## atomic I adsorbed on Si-terminated TaSi2(10-12) precovered with 9.2 Cl per nm², 1.53 nm² cell
rev-vdW-DF2 results
remark: the surface itself rearranges; the layer has a lower arrangement that the search missed; may include a further rebuilding of the surface; the layer is metastable
d_min(I–Si), adsorbate I to surface Si: 2.55 Å

## adsorbed SiH2I2 on Si-terminated Mo3Si(110) carrying 17.0 pre-adsorbed O per nm², surface cell area 1.35 nm²
rev-vdW-DF2 results
remark: the surface itself rearranges; the layer rearranges into a lower form than its reference; it may split as it lands; the layer has a lower arrangement that the search missed; the search may have missed a lower arrangement of the layer; may include a further rebuilding of the surface
d_min(I–Si), adsorbate I to surface Si: 2.57 Å
longest intra-adsorbate I-Si bond length: 2.60 Å
internal Si-H bond length of the adsorbate: 1.48 Å

## atomic I adsorbed on Ni/Si-terminated NiSi(111) precovered with 0.6 iPr-dad per nm², 1.54 nm² cell, iPr-dad: 1,4-diisopropyl-1,4-diazabutadiene
rev-vdW-DF2 results
d_min(I–Si), adsorbate I to surface Si: 2.54 Å

## I adatom on Ni-terminated δ-Ni2Si(100) (b < a < c setting) with 13.4 Si nm⁻² preadsorbed, surface cell area 1.05 nm²
rev-vdW-DF2 results
remark: the surface itself rearranges
d_min(I–Si), adsorbate I to surface Si: 2.49 Å